According to r²SCAN, NbMoRhAl (space group No. 99) has a ΔEf of -0.4 eV/atom.
At the SOGGA level, HfSn4S6Se4 (space group No. 156) (remark: doubtful: it includes the strain energy of another functional's geometry) shows a ΔEf of -0.6 eV/atom.
At the HSE level, BaSr2Pb3S6 (space group C2/m) shows a ΔEf of -1.4 eV/atom.
At the HSE level, LaAgMoWO8 (space group No. 82) shows a ΔEf of -2.2 eV/atom.